We ran RPBE ΔSCF on r²SCAN+rVV10 geometries on a Cl atom (in Cl3W; bonded to W; one of 2 alike) of reacted WCl5 (split into Cl3W (on Al and Ru) and 2 × Cl (on Al and Ru)) on clean RuAl(110) surface (1.00 nm⁻² coverage) (remark: its lab check passed, but had no case like this; other products may be lower) and found that its Cl 2p3/2 binding energy (referenced to the Fermi level, calibrated to one measured line) is 198.79 eV.
We ran harmonic transition-state theory on RPBE//rev-vdW-DF2 on surface decomposition of BBB* to B2* + B* on the Al termination of Al<sub>3</sub>Ti(110) (remark: the surface itself rearranges; the saddle has no imaginary mode on a rigid slab) and found that its log10 k<sub>fwd</sub> (s⁻¹) at 200 °C is -1.3, its log10 k<sub>fwd</sub> (s⁻¹) at 300 °C is 1.2, its log10 k<sub>fwd</sub> (s⁻¹) at 400 °C is 3.0 and its log10 of the reverse reaction rate per site in s⁻¹ at unit coverages and 300 °C is 7.8.
When the third transition state in the aqueous cleavage of the Si-N bond of Si(OH)3-NHSiH3 (a cluster model of silicon nitride) by OH⁻ with N(CH3)4⁺ (3 further explicit waters, etchant at 1 mol/L, its parts already together, associative path; at this point: Si-N breaks and H transfer) is calculated with ωB97M-V/SMD//B3LYP-D4, the Wiberg bond index of the Si–N bond to the leaving group is 0.21, the IAO-derived charge of the silicon center is 1.87 e and the IAO partial charge of the leaving nitrogen atom is -0.96 e.
We ran r²SCAN+rVV10 on vacancy-compensated Sr-doped Pca2₁ HfO<sub>2</sub>, Sr on 3.12% of cation sites and vacancies on 1.56% of O sites ((001) layer, +1% biaxial strain, one quasi-random Hf<sub>31</sub>SrO<sub>63</sub> structure, lowest polarization-inversion path found with no constraint on the path, 32 formula units) and found that its volume per cation site at the transition state is 34.22 Å3 and its theoretical electronic band gap (at the transition state) is 4.05 eV.
We ran DFT-PBEsol on vacancy-compensated Ba-doped Pca2₁ HfO<sub>2</sub>, Ba on 3.12% of cation sites and vacancies on 1.56% of O sites ((111)-oriented film, ε = +3% (biaxial), one Hf<sub>31</sub>BaO<sub>63</sub> special quasirandom structure, monodomain, x1 along the long cell axis, x3 along P referenced to fluorite) (remark: not checked against measurements; functionals disagree widely) and found that its piezoelectric tensor component e<sub>33</sub> is -2.30 C/m².
When O adatom overlayer on Ru(10-15) (in-plane cell area 1.35 nm²) is calculated with RPBE//rev-vdW-DF2, the average formation energy per adsorbate at a coverage of 14.8 nm⁻², relative to gas-phase O<sub>2</sub> is -1.71 eV and the average formation energy per adsorbate at a coverage of 17.7 nm⁻², relative to gas-phase O<sub>2</sub> is -1.53 eV.
We ran optB88-vdW//rev-vdW-DF2 on the CHC + O → C2 + OH reaction with all species adsorbed on Mo(321) (remark: not checked against measurements) and found that its ΔE<sub>rxn</sub> (species adsorbed separately) is 0.54 eV.
We ran HSE06 ΔSCF on r²SCAN+rVV10 geometries on a C atom (in C2H4O; bonded to 3 H and C) of reacted MeCHO (inserted into a surface Si-O bond) on dried a-SiO<sub>2</sub> slab with a free OH coverage of 1.4 nm⁻² and strained Si exposed at the surface (0.69 nm⁻² coverage) (remark: not checked against measurements; one small patch, and a learned potential made the glass; the surface is metastable, as it has a lower form; other products may be lower) and found that its core-level C 1s binding-energy shift (relative to C bonded to 3 H and C in gaseous MeCHO) is -1.05 eV.
When the reaction AlH3(N(CH3)3)* → AlH2(N(CH3)3)* + H* on Al/Ni-terminated NiAl(110) precovered with 6.4 Cl per nm² (0.94 nm² cell) is calculated with harmonic transition-state theory on RPBE//rev-vdW-DF2 (remark: the layer rearranges into a higher form than its reference, and a lower one may exist; the search may have missed a lower arrangement of the layer; may be too fast, as any rise to the separated fragments isn't counted), the log10 k<sub>fwd</sub> (s⁻¹) at 200 °C is 10.7, the log10 k<sub>fwd</sub> (s⁻¹) at 300 °C is 11.2, the log10 k<sub>fwd</sub> (s⁻¹) at 400 °C is 11.5 and the log₁₀ of the reaction probability per gas-surface collision at 300 °C, without blocking by the layer is 0.0.
We ran HSE06 on r²SCAN geometries on an O atom (bonded to 2 In and 2 Zn; 3.22 Å from the defect) at an O vacancy holding two H (charge 0; as two H on metals; the missing O was bonded to 2 In, 1 Ga and 1 Zn; nearest metals Zn at 2.0 Å, Ga at 2.4 Å, In at 2.5 Å, In at 2.5 Å and Ga at 3.3 Å) in underdense amorphous InGaZnO<sub>4</sub> of density 4.75 g/cm³ (remark: such values missed their lab check; a learned potential made the glass) and found that its nuclear quadrupole coupling constant C_Q of ¹⁷O is 2.60 MHz.
We ran ωB97M-V/SMD//B3LYP-D4 on the aqueous-phase reaction of OH⁻ with the hydrogen-terminated Si10 cage that cleaves the Si(OH)<sub>2</sub>-Si bond at an edge site representing the (100) surface (extra explicit waters: 3, etchant: 1 M, mechanism: associative) (remark: this method missed its lab check) and found that its gas-phase electronic contribution to ΔG‡ at 25 °C is 31.0 kJ/mol, its implicit solvation term in ΔG‡ (25 °C) is 21.5 kJ/mol, its zero-point component ΔE<sub>ZPE</sub> of the Gibbs activation energy at 25 °C is 1.2 kJ/mol, its thermal enthalpy component of the free energy barrier at 25 °C is -5.4 kJ/mol and its −TΔ‡S (25 °C) is 12.8 kJ/mol.
We ran transition-state theory on r²SCAN+rVV10 on the etch step (*Si)SiCl3 → *SiCl + SiCl2(g) (SiCl2 leaving; once the site has reacted with 2 HCl) on Si(111), with one H on each top Si atom (1.15 nm² cell) (remark: this method missed its lab check on barriers) and found that its log10 of the first-order rate constant k (s⁻¹) for crossing the barrier at 25 °C is -17.3, its log10 of the first-order rate constant k (s⁻¹) for crossing the barrier at 250 °C is -4.2 and its log10 of the first-order rate constant k (s⁻¹) for crossing the barrier at 600 °C is 2.8.
When an oxygen divacancy in disilicon dinitride oxide (Si<sub>2</sub>N<sub>2</sub>O) in Cmc2<sub>1</sub> (charge +1, spin 1/2, about Cs symmetry, nucleus: Si with 3 N at 1.69 to 1.70 Å, with the most spin, mean of 2 alike) is calculated with DFT-HSE06 (remark: this charge is never the stable one; the isotropic part lacks core polarization), the smallest-magnitude principal value of the ²⁹Si hyperfine tensor is -131 MHz, the ²⁹Si principal hyperfine coupling constant (intermediate in magnitude) is -131 MHz and the ²⁹Si HF tensor principal value A<sub>ii</sub> (largest in magnitude) is -196 MHz.
We ran PBE0-D3(BJ)//ωB97X-D3(BJ) on the gas-phase dissociative electron attachment e⁻ + MoCl3(NEtMe) → MoCl2(NEtMe)⁻ + Cl (remark: not checked against measurements) and found that its thermodynamic threshold energy at 0 K is 2.22 eV.
We ran rev-vdW-DF2 on BH<sub>2</sub>N(CH<sub>3</sub>)<sub>2</sub>_ads on tungsten (110) (remark: this method missed its lab check) and found that its ΔE<sub>ads</sub> (negative for stable adsorption) is -2.74 eV and its formation energy w.r.t. BH<sub>3</sub>(g) + NH<sub>3</sub>(g) + CH<sub>4</sub>(g) + H<sub>2</sub>(g) is -2.52 eV.
When a V_O centre in the near-interface region of the SiO<sub>2</sub>/4H-SiC(1-100) system (d = 5.5 Å from interface 2 into a-SiO<sub>2</sub>, local coordination 2 × Si) is calculated with TASK (remark: one site in one model; a metastable level in HSE06; the same calculation in HSE06 missed its lab check), the position of the +2/+1 charge transition level relative to the valence-band maximum of 4H-SiC is 0.85 eV.
We ran PBEsol on r²SCAN geometries on W migration by the vacancy mechanism in MoN in Pnma (on Mo's site, paired with a vacancy of Mo, axes b < c < a) (remark: not checked against measurements; the perfect host can distort, which makes this less sure; activation energies built on it missed their lab check) and found that its E<sub>m</sub> along [100] is 3.14 eV, its upper-bound activation energy for migration in three dimensions is 3.31 eV and its E<sub>saddle</sub>,max (solute hops) − E<sub>min</sub> (solute–vacancy pair) is 2.70 eV.
We ran PBEsol + transition-state theory with r²SCAN vibrations on the Si adatom on Nb/Si-terminated C40 NbSi2(11-20) (ideal cut, lowest-energy termination) (remark: the same calculation in r2SCAN missed its lab check on pure metals' adatoms; this ideal face wouldn't be stable in equilibrium) and found that its log10 D<sub>defect</sub> (cm²/s) at 300 °C, ⊥ [001] is -11.2.
When the gas-phase reaction e + MoCl(CO)5 → Mo(CO)5 + Cl⁺ + 2e is calculated with PBE0-D3(BJ)//ωB97X-D3(BJ) (remark: not checked against measurements), the thermodynamic threshold energy at 0 K is 15.54 eV.
We ran DFT-r2SCAN on an O atom (bonded to 4 Zn; 3.48 Å from the defect) at interstitial H (charge +1; as a hydroxyl; nearest metals Ga at 2.5 Å, Zn at 2.6 Å, Zn at 2.6 Å, Ga at 2.7 Å and In at 2.7 Å) in amorphous In-Ga-Zn-O (In:Ga:Zn = 1:1:2) (remark: such values missed their lab check; a learned potential made the glass) and found that its nuclear quadrupole coupling constant C_Q of ¹⁷O is -2.64 MHz and its asymmetry parameter η of the electric field gradient tensor is 0.85.
When the dissociative attachment of a free electron to SeO(OH) (gas phase, products Se(OH)⁻ and O) is calculated with r²SCAN-D4//ωB97X-D3(BJ) (remark: not checked against measurements), the thermodynamic threshold energy at 0 K is 2.66 eV.
When wurtzite AlN with Y on 8.33% of the cation sites, with the dopants filling adjacent basal planes in turn (stress-free, Al44Y4N48 cell, single domain) is calculated with DFT-r2SCAN (remark: not checked against measurements), the piezoelectric tensor component e<sub>33</sub> is 1.50 C/m², the piezoelectric tensor component e<sub>31</sub> is -0.55 C/m², the piezoelectric tensor component e<sub>15</sub> is -0.39 C/m² and the effective piezoelectric stress coefficient e<sub>31</sub>,f of a clamped film is -1.06 C/m².
We ran transition-state theory on r²SCAN+rVV10 on the reaction [C6H6N]* + MoCl5 → Cl* + [C6H6N]MoCl4 at a full inhibitor layer of aniline (bound by aniline + OH* → C6H6N* + H2O; 3.9 per nm²), less one molecule per cell, on amorphous Ta2O5 with 4.7 OH per nm² (1.27 nm² cell, gas at 10 Pa) (remark: not checked against measurements; an unconfirmed saddle; one patch of a glass that a learned potential made; the adsorbed precursor is ionized, so this holds only at about one per cell; the slab has a lower form; with estimated vibrations) and found that its Arrhenius activation energy at 400 °C, relative to the adsorbed state is 0.45 eV, its log10 A (s⁻¹), reaction from the adsorbed state, 400 °C is 12.0 and its log10 of the rate constant from the adsorbed state in s⁻¹ at 400 °C is 8.6.
We ran r²SCAN ΔSCF on an In atom (with a share of the trapped electrons; neighbours O at 2.05, 2.13, 2.23 and 2.33 Å; nearest metal In at 2.72 Å; 5.37 Å from the defect) at interstitial H (charge -1; as a hydroxyl; nearest metals Zn at 2.5 Å, Zn at 2.6 Å, Ga at 2.7 Å, In at 2.8 Å and Ga at 3.0 Å) in amorphous In-Ga-Zn-O (In:Ga:Zn = 2:1:1) (remark: not checked against measurements; a learned potential made the glass; the structure isn't a minimum in HSE06; metals trap two of the electrons, and in HSE06 such forms are almost never as stable as charge +1; includes a lasting rearrangement of the glass; without the cell's charged background, about 0.2 eV higher per unit of positive charge) and found that its core-electron binding energy shift ΔCEBE of In 3d from the In mean in the defect-free film is -0.20 eV.